Computed values

| crystal | system | theory | remark | nuclear quadrupole coupling constant C_Q of ¹⁷O [MHz] | ηQ |
|---|---|---|---|---|---|
| low-density non-crystalline InGaZnO4 (mass density 5.24 g/cm³) | O atom (bonded to 1 In, 1 Ga and 1 Zn; 3.73 Å from the defect) at an O vacancy holding one H (charge +1; as H on metal; the missing O was bonded to 2 Ga and 1 Zn; nearest metals Ga at 1.9 Å, Zn at 2.7 Å, Ga at 3.1 Å, Zn at 3.2 Å and Ga at 3.3 Å) | r2SCAN | such values missed their lab check; a learned potential made the glass | 5.22 | 0.77 |